formula  symmetry  system  theory  remark  result
gas-phase abstraction by O from Sb(N(CH$_3$)$_2$)3, giving Sb(CH$_3$NCH$_2$)(N(CH$_3$)$_2$)2 + OH  -  -  ωB97M-V//ωB97X-D3(BJ)  this method missed its lab check on activation energies; the saddle lies below the separated products  activation enthalpy at 298 K (from separated reactants, triplet path) -115.4 kJ/mol
wurtzite GaN alloyed with Li and Ta at 4.17% and 4.17% of the cation sites, respectively  -  zero pressure, one Ga$_{44}$Li$_2$Ta$_2$N$_{48}$ SQS  DFT-LDA  not checked against measurements  longitudinal sound speed along c at open circuit 7.62 km/s
Se-substituted two-Si-backed N dangling bond in the interface region of Si$_2$N$_2$O on Si(001)  -  0.4 Å into the a-Si$_2$N$_2$O from interface 1  r2SCAN meta-GGA  one site in one model; shallow levels aren't counted  stable charge across the gap of Si 0.00 e
polar orthorhombic HfO$_2$  Pca2$_1$, #29  zirconium-tantalum pair (ZrHf–TaHf), charge -1, spin 1, about C1 symmetry, nucleus: O with 2 Hf at 2.08 to 2.09 Å and 1 Ta at 2.12 Å, 2.12 Å from the atom with the most spin  r2SCAN on HSE06 geometries  the electron may be partly the host's own; in a test radical the isotropic part was over 25% off the all-electron value  isotropic ¹⁷O hyperfine coupling a 0.04 MHz; axial ¹⁷O hyperfine coupling b (A∥ = a + 2b) 0.95 MHz
cubic Zn$_4$SeS$_3$  P$\bar{4}$3m, #215  zinc-site nickel (NiZn), ordered alloy  r2SCAN with HSE06 band edges  this method missed its lab check on levels  zero phonon line (hole capture at charge -1) 2.10 eV; relaxation energy (hole capture at charge -1) 0.25 eV; mean phonon energy (hole capture at charge -1) 25 meV; lower bound on the Huang Rhys factor (hole capture at charge -1) 9.8; classical barrier to nonradiative capture (hole capture at charge -1) 3.46 eV; emission width at 300 K (hole capture at charge -1) 0.28 eV
HfO2 on GaN(0001)  -  N atom (bonded to 4 Ga at 1.91 to 2.00 Å; 2.0 Å from the defect's centre; 1.5 Å into the GaN from the interface at the Ga face (0001) of GaN) at a Ga dangling bond (backed by three N) (charge 0; spin moment 1 μB; 0.7 Å into the GaN from the interface at the Ga face (0001) of GaN) in a stack  PBEsol ΔSCF on HSE06 geometries  atoms' shifts narrowly missed their lab check; one small model of the interface; the mean of any spin-split line  core-level N 1s binding-energy shift (relative to the same atom without the defect) -0.07 eV
luzonite-type AlGa$_3$As$_4$  -  tungsten in an interstitial position (W$_{i}$), ordered alloy  r2SCAN meta-GGA  -  Bader charge of the W atom (defect charge +2) 0.49 e; Bader charge of the W atom (defect charge +1) 0.33 e; Bader charge of the W atom (defect charge 0) 0.17 e
HfSiO4  I41/amd  Zr migration by the interstitial mechanism, path: the lowest for long-range travel along one line, charge +4  GGA-PBEsol  not checked against measurements  migration barrier 1.15 eV
amorphous indium gallium zinc oxide with an atomic ratio of In:Ga:Zn = 2:3:1  -  Ga atom (neighbours O at 1.80, 1.84, 1.87 and 1.90 Å; nearest metal In at 3.04 Å; 4.0 Å from the defect) at an O vacancy with one H 2.3 Å away (charge 0; as H on metal; the missing O was bonded to 2 In and 1 Ga; the metals nearest to the vacant site are Ga at 1.6 Å, In at 1.9 Å, In at 3.3 Å, In at 3.4 Å and Ga at 3.6 Å)  LAK on r2SCAN geometries  not checked against measurements; a learned potential made the glass; the isotropic part lacks core polarization; this form is never the stable one in HSE06  isotropic ⁶⁹Ga hyperfine coupling 43.9 MHz; principal ⁶⁹Ga hyperfine value (smallest in size) 41.8 MHz; principal ⁶⁹Ga hyperfine value (middle in size) 42.0 MHz; principal ⁶⁹Ga hyperfine value (largest in size) 47.8 MHz
Ir(cod)Cp adsorbed on Ir(111) precovered with 7.4 O per nm²  -  1.61 nm² cell, cod: 1,5-cyclooctadiene  r2SCAN+rVV10//rev-vdW-DF2  the same calculation in rev-vdW-DF2 missed its lab check on clean surfaces  formation energy (against Ir(cod)Cp(g)) -1.84 eV; change in adsorption energy from the clean surface (positive if weaker) -0.28 eV
B substituting for Si at the coincidence interface of tetragonal MoSi2(110) with two sheets of graphene  -  most stable site, one solute atom per 0.71 nm², matched at 4:13 surface cells, rotated by 13.9°, graphene strained by 2.1% and 1.8%  r2SCAN+rVV10  an idealized interface, with no sites tried inside the graphene  shortest B-Si distance from the solute 2.00 Å; shortest B-Mo distance from the solute 2.32 Å; Bader charge of the B solute -1.67 e; Voronoi volume of the B solute 12.9 Å³
4H-SiC  -  fluorine-carbon pair (FC–CSi), 4H polytype, charge 0, spin 1/2, on the hexagonal site of Si and the quasi-cubic site of C, about Cs symmetry, nucleus: C with 1 C at 1.57 Å and 3 Si at 1.90 to 1.95 Å, 1.57 Å from the atom with the most spin, mean of 2 alike  PBEsol on HSE06 geometries  -  isotropic ¹³C hyperfine coupling a -10.6 MHz; axial ¹³C hyperfine coupling b (A∥ = a + 2b) 2.19 MHz; net spin on the atom (in its Voronoi cell) 0.026 electrons
gaseous HfF4(C2H4)  -  name: (ethylene)tetrafluorohafnium  binary-encounter-Bethe (BEB) theory on G0W0 levels//ωB97X-D3(BJ)  not checked against measurements  peak total electron-impact ionization cross section 13.2 Å²; electron energy at the peak of the ionization cross section 100 eV
gaseous PtO(OH)  -  name: hydroxooxoplatinum  binary-encounter-Bethe (BEB) theory on G0W0 levels//ωB97X-D3(BJ)  not checked against measurements  total electron-impact ionization cross section at 100 eV 9.37 Å²; total electron-impact ionization cross section at 200 eV 7.92 Å²; total electron-impact ionization cross section at 500 eV 4.92 Å²; total electron-impact ionization cross section at 1000 eV 3.05 Å²
θ-Al2O3  C2/m  Mg on Al's site next to a vacancy of O, charge 0, spin 1/2, on the O site with 3 Al at a mean 1.83 Å and the Al site with 6 O at a mean 1.93 Å, about C1 symmetry, nucleus: O with 4 Al at 1.78 to 1.99 Å, 1.78 Å from the atom with the most spin  r2SCAN on HSE06 geometries  this charge is never the stable one  quadrupole coupling eQVzz/h of ¹⁷O -1.04 MHz; net spin on the atom (in its Voronoi cell) 0.019 electrons
ligand substitution [Zr(OH)$_2$(H$_2$O)$_6$]²⁺ + C$_2$H$_4$O$_3$ ⇄ [Zr(C$_2$H$_3$O$_3$)(OH)(H$_2$O)$_5$]²⁺ + 2 H$_2$O in aqueous medium  -  ligand, in any protonation state: glycolate  ωB97M-V/SMD//B3LYP-D4 with 12 explicit outer waters  not checked against measurements, and ωB97M-V/SMD's mean absolute error on binding constants is 2.5 log units  log10 of the equilibrium constant at 25 °C 7.0; standard Gibbs energy of reaction at 25 °C -40.0 kJ/mol
cassiterite (SnO$_2$)  -  tin-site scandium (ScSn), spin-polarized, total moment 2 μB at charge state +1 and 1 μB at charge state 0  DD-r2SCAN  from an extrapolated curve; such values missed their lab check  relaxation energy (charge +1, from the geometry of charge 0) 1.27 eV; Huang Rhys factor (charge +1, from the geometry of charge 0) 39
wurtzite CdSe (P6₃mc) with an Br-for-Se substitution of 6.25%, 1.1×10²¹ per cm³  -  neutral dopant repeated periodically, cell clamped at the dopant-free r2SCAN+rVV10 lattice, SO coupling ignored  HSE06 on r2SCAN geometries  not checked against measurements  Fermi level above the conduction band edge (undoped host with as many electrons in rigid bands) 1.535 eV; density of states at the Fermi level (undoped host with as many electrons in rigid bands) 2e+21 per eV per cm³
V atom occupying an Ta site in amorphous Ir$_{45}$Ta$_{55}$  -  mean across local environments, one per site  PBEsol on r2SCAN geometries  the same calculation in r2SCAN missed its lab check; a learned potential made the glass; only 2 sites gave a value; sites were chosen for an easy hop of the host's atom  activation energy of the vacancy hop relative to Ta's own (barrier difference less binding) 0.93 eV
AlN(0001) with 75% F coverage relative to the top-layer Al sites  -  Si atom (bonded to 4 H) of intact adsorbed SiH4, adsorbed at an areal density of 1.00/nm²  r2SCAN ΔSCF on r2SCAN+rVV10 geometries  not checked against measurements; the slab has an unscreened polarization field; a bond of the surface opens  core-level Si 2p3/2 binding-energy shift (relative to Si bonded to 4 H in gaseous SiH4) -0.02 eV; initial-state part of the Si 2p3/2 shift (relative to Si bonded to 4 H in gaseous SiH4) 1.43 eV; final-state (screening) part of the Si 2p3/2 shift (relative to Si bonded to 4 H in gaseous SiH4) -1.45 eV
gas-phase reaction between Ta(CH$_3$)$_3$Cl$_2$ and SiHCl yielding the insertion product Ta(SiHCl$_2$)(CH$_3$)$_3$Cl  -  -  ωB97X-D3(BJ)  -  Ta-Cl distance (broken bond, in the product) 4.05 Å; Ta-Cl Mayer bond order (broken bond, in the product) 0.02; Ta-Si distance (new bond in the product) 2.56 Å; Ta-Si Mayer bond order (new bond in the product) 0.95; Si-Cl distance (new bond in the product) 2.07 Å; Si-Cl Mayer bond order (new bond in the product) 1.12
amorphous indium gallium zinc oxide with an atomic ratio of In:Ga:Zn = 3:2:1  -  O atom (neighbours Zn at 1.99 Å (which has 4 O), In at 2.07 Å (6 O), In at 2.11 Å (6 O), In at 2.61 Å (5 O); 2.44 Å from the defect) at interstitial H (charge -1; as H on metal; nearest metals In at 1.8 Å, In at 1.9 Å, Zn at 3.0 Å, In at 3.2 Å and Ga at 3.2 Å)  LAK on r2SCAN geometries  such values missed their lab check; a learned potential made the glass; usually not the lowest form at this charge; includes a lasting rearrangement of the glass  quadrupole coupling C_Q of ¹⁷O -3.39 MHz; field-gradient asymmetry η 0.82
GaAs (F-43m) with 6.25% of the Ga atoms replaced by Pb (1.4×10²¹ cm⁻³)  -  regularly spaced neutral dopants, constrained to the pristine r2SCAN cell, no SO coupling  LAK on r2SCAN geometries  not checked against measurements; its carriers are neither clearly free nor bound  theoretical mean energy of the majority-spin impurity band in the gap (above the valence band edge) 1.19 eV; theoretical bottom of the majority-spin impurity band in the gap (above the valence band edge) 0.65 eV; theoretical top of the majority-spin impurity band in the gap (above the valence band edge) 1.32 eV; filling of the majority-spin impurity band in the gap 96 %; share on Pb of the majority-spin impurity band in the gap 27 %; share on Pb's neighbors of the majority-spin impurity band in the gap 47 %
reaction TiI₄(g) + 6 SiH₂Cl₂(g) → TiSi₂(s) + 4 SiHCl₃(g) + 2 H₂(g) + 4 HI(g)  -  -  rev-vdW-DF2  this method missed its lab check, putting depositions too far uphill  electronic reaction energy 2.27 eV; reaction free energy with each gas at 1 bar (200 °C) 0.64 eV; reaction free energy with each gas at 1 bar (300 °C) 0.35 eV; reaction free energy with each gas at 1 bar (400 °C) 0.06 eV